Computed values

[DD-RSH-CAM] ordered AlSb0.5As0.5 in P-4m2, P_{i} defect, ordered phase of the alloy (remark: a lower state may be missing; this method missed its lab check on levels): ZPL energy for hole capture by the -1 charge state = 0.77 eV, lattice reorganization energy λ (h⁺ capture, initial q = -1) = 0.28 eV, average vibrational quantum for hole capture by a center of charge -1 = 23 meV, Huang–Rhys factor (lower bound) for hole capture in the -1 charge state = 11.9, classical NMP hole-capture barrier (initial charge state -1) = 0.21 eV, E_em (radiative h⁺ capture, initial charge -1) = 0.49 eV
[r²SCAN] Ti2CN in I41/amd, Re migration by the vacancy mechanism, an ordered alloy, on Ti's site, paired with a vacancy of Ti (remark: this method missed its lab check; diffusion in real samples may be far faster): activation energy of diffusion with equilibrium vacancies, referenced to bulk Ti = 9.58 eV
[r²SCAN] Hf-substituted GaN (P63mc, Ga-site dopant fraction 1.39%, dopant density 6.1×10²⁰ cm⁻³), periodically doped with neutral impurities, r2SCAN cell parameters from before doping, excluding SOC (remark: the same calculation in HSE06 missed its lab check): free-carrier optical mass for light polarised along c (rigid-band host, equal electron concentration) = 0.343 mₑ, basal-plane (⊥ c) electron conductivity mass of the pristine host under equivalent rigid-band n-type doping = 0.386 mₑ
[r²SCAN] amorphous In-Ga-O with In:Ga = 1:2, Ga atom (bonded to 4 O; 3.58 Å from the defect) at interstitial H (charge -1; as H on metal; nearest metals Ga at 1.7 Å, Ga at 1.9 Å, In at 3.3 Å, Ga at 3.4 Å and Ga at 3.4 Å) (remark: such values missed their lab check; a learned potential made the glass; usually not the lowest form at this charge): gallium-71 quadrupolar coupling C_Q = 14.1 MHz, quadrupolar asymmetry parameter η_Q = 0.42
[HSE] Al2SiO5/GaN(0001) interface with a nearby oxygen vacancy, 2.5 Å into amorphous Al2SiO5 from interface 2 (N face, (000-1), of GaN against Al2SiO5), site bonded to 1 Al + 1 Si (remark: one site in one model): net magnetic moment (spin only) in charge state 0 = 0.00 Bohr magnetons, closest Si···Al approach across the vacancy at charge state 0 = 2.51 Å
[LDA on r2SCAN+rVV10 geometries] freestanding (111)-oriented ZrO2 thin film 5 cation layers thick, cut from the ferroelectric orthorhombic Pca2_1 phase, polar axis along c, 1 HCl adsorbed on each surface per 46 Å² cell (remark: not checked against measurements; it may have no barrier to the lower form; sensitive to the arrangement of H; only metastable): vacuum level difference between the polar faces (positive minus negative) = -1.23 eV
[r2SCAN+rVV10] hydroxylated (0001) surface of wurtzite ZnO with 5.6 bridging OH groups per nm², band of the Mo-O stretch of OH bonded to Mo and Zn (mixed with the skeletal bend at Zn bonded to four O; one mode per cell) at the reacting site after the step O-H* + MoO2Cl2 → O-MoO2Cl* + HCl, A_cell = 1.1 nm² (remark: not checked against measurements; the slab has an unscreened polarization field; the product may have lower forms): IR intensity per cell with the field normal to the surface = 0.0 km/mol
[rev-vdW-DF2] the reaction CH2C(C)CH2* → CH2C(C)CH* + H* on Al/Cu-terminated η2-CuAl(001) (axes b < c < a): C-H bond length in the transition state (breaking bond) = 1.87 Å, modulus of the imaginary harmonic frequency of the transition structure on a rigid slab = 808 cm^-1, net charge on the adsorbate at the saddle point (Bader partitioning) = -2.88 e, ΔE_ZPE‡ for the forward reaction = -0.21 eV
[r2SCAN ΔSCF] wurtzite GaN in P63mc, B on Ga's site next to Sn on Ga's site, charge +1, atom: B with 4 N at 1.63 to 1.69 Å, part of the defect (remark: such values missed their lab check, which had only other elements): B 1s core-level binding energy shift relative to substitutional B on the Ga site in charge state 0 = 0.45 eV, initial-state contribution to the B 1s core-level shift relative to substitutional B on the Ga site in charge state 0 = 0.44 eV, B 1s XPS shift due to final-state effects (referenced to boron substituting for gallium in the 0 charge state) = 0.01 eV
[HSE] zinc-blende GaAs, V_{As}-H_{i}, m = 0 μB (q = 0) and 1 μB (q = -1), metastable geometry for q = 0 and -1 (remark: one charge is never the lowest (negative U); such energies were too low in their lab check): E_opt (vertical), electron photoionization to the conduction band from charge -1 = 0.54 eV, vertical optical emission energy, defect to valence band, charge -1 before capture = 0.81 eV
[r²SCAN] near-interface O vacancy in Al2O3/Ge(001), located 0.4 Å into the amorphous Al2O3 film from interface 1, the upper (001) germanium surface (remark: one site in one model; shallow levels aren't counted): thermodynamically stable charge state across the entire band gap of Ge = 0.00 e
[HSE06+rVV10 on r2SCAN+rVV10 geometries] Y single atom on freestanding graphene with a one-hexagon pore whose 6 edge atoms are singly passivated by F (remark: not checked against measurements; a trap on the path costs more to leave; leaving the opening costs more): ΔE‡ for passage through the sheet, relative to the landing site = 0.47 eV
[LC-ωPBE-D3(BJ)/SMD//B3LYP-D4] the aqueous cleavage of the In-P bond of In(OH)2(H2O)-PH2 (a cluster model of InP) by water, 1 further explicit water, in pure water, hydrolysis (remark: this method missed its lab check; includes the metal's uptake of water; the metal may hold too few waters): product-complex free energy at 25 °C, referenced to the free reactants = 32.6 kJ/mol
[ωB97M-V/C-PCM//B3LYP-D4] the aqueous cleavage of the Si-N bond of Si(NHSiH3)2(NH2)-NHSiH3 (a cluster model of silicon nitride) by OH⁻ with N(CH3)4⁺, 3 further explicit waters, etchant at 1 mol/L, its parts already together, associative path (remark: this method missed its lab check): ΔG(separated reactants → reactant complex) at 25 °C = 24.0 kJ/mol, relative Gibbs energy of TS1 (Si-O formation, 25 °C, separated reactants taken as zero) = 47.3 kJ/mol, free energy of intermediate 1 (adduct) at 25 °C with respect to the separated reactants = 20.8 kJ/mol, Gibbs energy ΔG of transition state 2 (transfer of hydrogen) relative to the infinitely separated reactants at 25 °C = 52.3 kJ/mol, Gibbs free energy of the second intermediate (adduct) relative to the separated reactants at 25 °C = 46.6 kJ/mol, product-complex free energy at 25 °C, referenced to the free reactants = -28.0 kJ/mol
[r2SCAN with semicore states] amorphous Ga-Zn oxide (Ga:Zn = 2:1), Ga atom (bonded to 4 O at 1.80 to 1.91 Å), defect-free, quenched sample 3 (remark: such values missed their lab check; a learned potential made the glass): gallium-71 quadrupolar coupling C_Q = -22.0 MHz
[rev-vdW-DF2] Al(N(CH3)2)F2* → AlF2* + N(CH3)2* on the Al-terminated Ni2Al3(10-11) surface (remark: the barrier may be far too high, as the path may not begin at the reactant's lowest pose): Al-N bond length in the transition state (breaking bond) = 2.89 Å, modulus of the imaginary harmonic frequency of the transition structure on a rigid slab = 121 cm^-1, net charge on the adsorbate at the saddle point (Bader partitioning) = -1.49 e, ΔE_ZPE‡ for the forward reaction = -0.05 eV
[HSE06-D3(BJ)//r2SCAN+rVV10] Si0.5Ge0.5(100)-(2×1), with one H on each dimer atom, etch step H2O2(g) → H2O (near the surface, with no covalent bond to it) + O (on the site's neighbour Ge and a further Ge), with the surface's Ge-Ge parted (the first reaction of H2O2 near the Si-Ge back bond of (*Ge)(*GeH)(*Si)SiH), near the site: one Ge that starts bonded to Si at 2.40, Ge at 2.43, Ge at 2.45 and Ge at 2.45 Å, 1.22 nm² cell (remark: r2SCAN+rVV10 missed its lab check on barriers; another bond may react more easily; one random arrangement of the alloy): E_a (from the adsorbed state) = 1.20 eV, transition-state energy minus the sum of the isolated reactant energies = 0.91 eV, effective barrier (largest energy rise from an earlier to a later state along the pathway) = 1.20 eV
[rev-vdW-DF2//r2SCAN+rVV10] SiH(NMe2)3 adsorbed on amorphous HfO2 with 6.7 F per nm², intact molecule, surface coverage 0.84 nm^-2 (remark: not checked against measurements; one small patch, and a learned potential made the glass; the surface is metastable, as it has a lower form): adsorption energy (negative if bound) = -1.65 eV
[HSE06 on r2SCAN geometries] amorphous Si4O5N2 with one added Ti atom, cell average, taking the minimum-energy configuration from each cell (remark: not checked against measurements; a learned potential made the glass): (+/0) CTL above the VBM = 2.76 eV
[HSE06 ΔSCF on r2SCAN+rVV10 geometries] hydroxylated anatase TiO2(001) surface (4.7 terminal OH/nm²), C atom (bonded to 3 H and N; one of 2 alike) of intact adsorbed 1,3-dimethylimidazol-2-ylidene, coverage 0.78 × 10¹⁴ cm⁻² (remark: the real surface's full reconstruction is left out; at best metastable, as a reacted form is lower): C 1s BE (vs. E_vac of the adsorbate-free surface, one-point calibration to experiment) = 291.46 eV
[r2SCAN+rVV10] (0001) surface of β-Si3N4 covered with NH2 (6.0 nm⁻²) and NH (6.0 nm⁻²), reaction N-H* + SiH3(NsBu2) → N-SiH3* + HNsBu2 (first ligand exchange; NsBu2 = di-sec-butylamido), lateral cell size 1.50 nm²: TS bond length of the new H-N bond = 1.22 Å, TS bond length of the new Si-N bond = 2.10 Å, TS bond length of the scissile N-H bond = 1.38 Å, TS bond length of the scissile Si-N bond = 1.87 Å, lower bound on the imaginary barrier frequency ω‡ = 1107 cm^-1
[PBEsol ΔSCF on r2SCAN+rVV10 geometries] TiSi2(001) (Strukturbericht C54, clean surface), Si atom (in Br2Si; bonded to 2 Br, and to 2 Si and 2 Ti of the surface) of reacted SiBr4 (split into Br2Si (on Si and Ti) and 2 × Br (on Ti)), coverage 0.64 × 10¹⁴ cm⁻² (remark: its lab check passed, but had no case like this; the thin slab distorts; the surface is metastable, as it has a lower form; other products may be lower): binding energy of the Si 2p3/2 photoemission line (zero at the Fermi level, calibrated using one measured line) = 100.22 eV, Si 2p3/2 chemical shift referenced to the substrate's own Si 2p3/2 line = 1.06 eV
[DD-r2SCAN] wurtzite AlN in P63mc, Al_{N} defect, μ_tot(q = 0) = 2 μB, μ_tot(q = -1) = 1 μB (remark: such barriers missed their lab check, and real ones can be far lower): electron capture barrier from Marcus theory (initial charge state 0) = 0.64 eV
[r2SCAN+rVV10//rev-vdW-DF2] the reaction N2O* → NO* + N* on Mo(110) precovered with 2.3 (EtCp) per nm², 1.75 nm² cell (remark: the same calculation in rev-vdW-DF2 missed its lab check on clean surfaces' barriers): reverse E_a relative to isolated adsorbed products = 2.41 eV, transition-state energy relative to the gas-phase reactant = -2.86 eV